crystal; case; theory; remark; result
α-cristobalite SiO2(101) with a single-silanol surface concentration of 4.9 × 10¹⁴ cm⁻²; "reaction O-Zr(NEtMe)3* + H2S → O-Zr(NEtMe)2(SH)* + HNEtMe (co-reactant's ligand exchange; following O-H* + Zr(NEtMe)4 → O-Zr(NEtMe)3* + HNEtMe; the grafted Zr is bonded to one O and one OH of the surface), 1.63 nm² surface cell"; RPBE//r2SCAN+rVV10; not checked against measurements; "adsorption energy before reaction (negative if bound) 0.05 eV; reaction energy (from the separated reactants to the separated products) -0.75 eV; reaction energy (from the separated reactants to the separated products, at the best site found) -1.02 eV; reaction energy (from the separated reactants to the adsorbed products, before desorption) -0.39 eV; desorption energy of the gaseous product -0.36 eV"
Si(110), with one H on each top Si atom; etch step H2O2(g) → H2O (near the surface, with no covalent bond to it) + O (on the site's own Si and its neighbour Si), with the surface's Si-Si (the named bond) parted (the first reaction of H2O2 near the Si-Si chain bond of (*Si)(*SiH)2Si(OH)), 1.25 nm² cell; HSE06-D3(BJ)//r2SCAN+rVV10 with a ωB97M-V cluster correction; not checked against measurements; "adsorption energy before reaction (negative if bound) -0.35 eV; reaction energy (from the separated reactants to the product) -5.27 eV"
Ge(111) with a single hydrogen atom chemisorbed on each first-layer germanium atom; etch step (*Ge)SiH3 + HF(g) → *GeH + SiH3F(g) (HF breaking the last Si-Ge back bond), 1.25 nm² supercell; HSE06-D3(BJ)//r2SCAN+rVV10 with a CCSD(T) cluster correction; not checked against measurements; "adsorption energy before reaction (negative if bound) -0.13 eV; reaction energy (from the separated reactants to the separated products) -0.80 eV; reaction energy (from the separated reactants to the adsorbed products, before desorption) -0.95 eV; desorption energy of the gaseous product 0.15 eV"
m-HfO2(-111) carrying 2.3 terminal OH/nm², 2.3 bridging OH/nm² and 2.3 H2O/nm²; reaction O-H* + AlMe2(OiPr) → O-AlMe(OiPr)* + CH4 (first ligand exchange), surface cell area 1.31 nm²; ωB97M-V//r2SCAN+rVV10; "not checked against measurements; other bonds change too"; adsorption energy before reaction (negative if bound) -2.57 eV
pristine InP(110); "etch step *PH + HCl(g) → Cl (on 1 In) + *PH-H (HCl splitting its H-Cl bond; once the site has reacted with 1 HCl), 1.47 nm² supercell"; RPBE//r2SCAN+rVV10; not checked against measurements; "adsorption energy before reaction (negative if bound) -0.32 eV; reaction energy (from the separated reactants to the product) -0.11 eV"
ScF3(100), fivefold site; "ligand transfer F* + BCl3 → Cl* + BFCl2, which hands Cl to a top Sc atom (originally bonded to 5 F; already with 2 Cl in place of as many F), surface unit cell of 1.62 nm²"; RPBE//r2SCAN+rVV10; not checked against measurements; adsorption energy before reaction (negative if bound) -0.14 eV
otherwise clean GaN(11-20) surface; "reaction H2(g) + C2H5* → H* + C2H6(g) (exchange with a surface group; the molecule's H atom bonds to the surface group's C atom, and the rest of the molecule stays on the surface) at a surface Ga atom, H bonded to a neighbouring N, A = 1.14 nm² per cell"; HSE06-D3(BJ)//r2SCAN+rVV10; not checked against measurements; "adsorption energy before reaction (negative if bound) -0.21 eV; reaction energy (from the separated reactants to the separated products) 0.32 eV; reaction energy (from the separated reactants to the separated products, at the best site found) -0.27 eV; reaction energy (from the separated reactants to the adsorbed products, before desorption) -0.14 eV"
Si0.5Ge0.5(100)-p(2×2) buckled-dimer surface, no adsorbates; etch step SF4(g) → F (on 1 Si) + SF3 (on 1 Ge) (SF4 breaking its S-F bond), 1.22 nm² supercell; rev-vdW-DF2//r2SCAN+rVV10; "not checked against measurements; one random arrangement of the alloy"; "adsorption energy before reaction (negative if bound) -0.58 eV; reaction energy (from the separated reactants to the product) -3.34 eV"
otherwise clean InN(11-20) surface; "reaction NH3(g) + CH3* → NH2* + CH4(g) (exchange with a surface group; the molecule's H atom bonds to the surface group's C atom, and the rest of the molecule stays on the surface) at a surface In atom, H bonded to a neighbouring N, A = 1.40 nm² per cell"; r2SCAN+rVV10; not checked against measurements; "adsorption energy before reaction (negative if bound) -1.59 eV; reaction energy (from the separated reactants to the separated products) -0.17 eV; reaction energy (from the separated reactants to the adsorbed products, before desorption) -0.37 eV; desorption energy of the gaseous product 0.20 eV"
non-crystalline Si3N4 with surface concentrations [NH2] = 4.3 nm⁻² and [NH] = 4.3 nm⁻²; etch step (*N)3Si(NH2) + HF(g) → (*N)3SiF + NH3(g) (HF replacing NH2, with a neighbouring group of the surface as the proton's relay), Si center with Si-N distances of 1.73, 1.73, 1.79 and 1.79 Å before reaction, 1.73 Å bond cleaved, 1.16 nm² simulation cell; HSE06-D3(BJ)//r2SCAN+rVV10; "not checked against measurements; one patch of a glass that a learned potential made; one site of one small amorphous model; the surface is metastable, as it has a lower form"; adsorption energy before reaction (negative if bound) -0.94 eV
otherwise clean GaN(10-10) surface; "reaction NH3(g) + CH3* → NH2* + CH4(g) (exchange with a surface group; the molecule's H atom bonds to the surface group's C atom, and the rest of the molecule stays on the surface) at a surface B atom next to N, H bonded to a neighbouring N, A = 1.32 nm² per cell"; rev-vdW-DF2//r2SCAN+rVV10; not checked against measurements; "adsorption energy before reaction (negative if bound) -1.51 eV; reaction energy (from the separated reactants to the separated products) -0.63 eV; reaction energy (from the separated reactants to the adsorbed products, before desorption) -0.85 eV; desorption energy of the gaseous product 0.22 eV"
unpassivated clean InAs(110) surface; "reaction Zn(C2H5)2(g) → ZnC2H5* + C2H5* (dissociative adsorption; ZnC2H5 goes to the As atom and C2H5 to the In atom) at two bonded surface atoms (bare In and bare As), surface cell area 1.57 nm²"; ωB97M-V//r2SCAN+rVV10; not checked against measurements; "adsorption energy before reaction (negative if bound) -1.02 eV; reaction energy (from the separated reactants to the product) -1.29 eV"
otherwise H-covered Ge(001)-2×1; "reaction AsH2C(CH3)3(g) → AsHC(CH3)3* + H* (dissociative adsorption; AsHC(CH3)3 goes to the Ge atom and H to the Sn atom) at the two atoms of one dimer (bare Ge and bare Sn), 2.56 nm² cell"; RPBE//r2SCAN+rVV10; not checked against measurements; "adsorption energy before reaction (negative if bound) -0.26 eV; reaction energy (from the separated reactants to the product) -0.40 eV"
adsorbate-free GaAs(111)A in its (2×2) phase; "reaction PH3(g) → PH2* + H* (dissociative adsorption; PH2 goes to the Ga atom and H to the As atom) at two bonded surface atoms (bare Ga and bare As), surface cell area 1.66 nm²"; HSE06-D3(BJ)//r2SCAN+rVV10; not checked against measurements; "adsorption energy before reaction (negative if bound) -0.64 eV; reaction energy (from the separated reactants to the product) -0.41 eV"
bare β-Ga2O3(010); etch step Cl2(g) → Cl (on 1 O) + Cl (on 2 Ga), with the surface's O-Ga formed (Cl2 breaking its Cl-Cl bond), 1.37 nm² cell; HSE06-D3(BJ)//r2SCAN+rVV10; "not checked against measurements; the surface is metastable, as it has a lower form"; "adsorption energy before reaction (negative if bound) -0.69 eV; reaction energy (from the separated reactants to the product) -1.61 eV"
hydroxylated (0001) surface of hexagonal La2O3 with 10.0 OH groups per nm²; "reaction O-AlMe(OiPr)* + H2O → O-Al(OH)(OiPr)* + CH4 (co-reactant's ligand exchange; following O-H* + AlMe2(OiPr) → O-AlMe(OiPr)* + CH4; the grafted Al is bonded to one O and one OH of the surface), surface cell area 1.20 nm²"; ωB97M-V//r2SCAN+rVV10; not checked against measurements; "adsorption energy before reaction (negative if bound) -0.70 eV; reaction energy (from the separated reactants to the separated products) -1.55 eV; reaction energy (from the separated reactants to the adsorbed products, before desorption) -1.75 eV; desorption energy of the gaseous product 0.20 eV"
hydroxylated α-Al2O3(0001) surface with 15.3 nm⁻² of bridging OH; reaction O-H* + AlMe2Cl → O-AlMe2* + HCl (first ligand exchange), 1.37 nm² surface cell; RPBE//r2SCAN+rVV10; not checked against measurements; "adsorption energy before reaction (negative if bound) -0.65 eV; reaction energy (from the separated reactants to the separated products) 0.51 eV; reaction energy (from the separated reactants to the separated products, at the best site found) 0.15 eV; reaction energy (from the separated reactants to the adsorbed products, before desorption) 0.40 eV; desorption energy of the gaseous product 0.11 eV"
bare (-111) surface of monoclinic ZrO2; reaction AlMe2(OiPr) → AlMe(OiPr)* + Me* (dissociative adsorption), 1.33 nm² surface cell; rev-vdW-DF2//r2SCAN+rVV10; not checked against measurements; "adsorption energy before reaction (negative if bound) -2.92 eV; reaction energy (from the separated reactants to the product) -2.54 eV; reaction energy (from the separated reactants to the product, at the best site found) -2.69 eV"
amorphous InGaZnO4 with a surface OH density of 6.9 nm⁻²; reaction OH* + NH3 → NH2* + H2O (surface group's replacement), 1.16 nm² surface cell; r2SCAN+rVV10; "not checked against measurements; one patch of a glass that a learned potential made"; "adsorption energy before reaction (negative if bound) -1.06 eV; reaction energy (from the separated reactants to the separated products) 0.30 eV; reaction energy (from the separated reactants to the adsorbed products, before desorption) -0.84 eV; desorption energy of the gaseous product 1.14 eV"
fluorinated anatase TiO2(001), with 4.7 terminal F per nm²; etch step HBr(g) → Br (on 1 Ti) + H (on 1 O), with the surface's Ti-F formed (HBr splitting its H-Br bond, starting over Ti and O), 1.28 nm² cell; rev-vdW-DF2//r2SCAN+rVV10; not checked against measurements; "adsorption energy before reaction (negative if bound) -0.23 eV; reaction energy (from the separated reactants to the product) -0.62 eV"